DFT results

RPBE on rescaled r²SCAN geometries run on tetragonal molybdenum disilicide (I4/mmm), freestanding 0.68-nm-thick (110)-oriented thin film, 3 atomic planes, ordered array of 5.6 H adatoms per nm² on the upper surface, at 300 K, current flow in the [1-10] direction (remark: not checked against measurements) finished: ballistic conductance per unit width = 3.24 G₀/nm, ballistic conductance per unit area = 0.366 ×10¹⁵ S/m², ratio of ballistic conductance per cross-sectional area to that of the bulk = 3.16, CRTA conductivity divided by the bulk value at identical τ = 2.01, ballistic conductance relative to the clean film along the same crystal direction = 0.581
RPBE on rescaled r²SCAN geometries run on cubic AlIr (Pm-3m), freestanding 1.06-nm-thick (110)-oriented thin film, 5 atomic planes, ordered array of 7.9 Cl adatoms per nm² on the upper surface, at 300 K, current flow in the [1-10] direction (remark: not checked against measurements; the adsorbed atoms are so close that they probably repel and overlap) finished: ballistic conductance per unit width = 4.74 G₀/nm, ballistic conductance per unit area = 0.343 ×10¹⁵ S/m², ratio of ballistic conductance per cross-sectional area to that of the bulk = 1.07, CRTA conductivity divided by the bulk value at identical τ = 0.664, ballistic conductance relative to the clean film along the same crystal direction = 0.649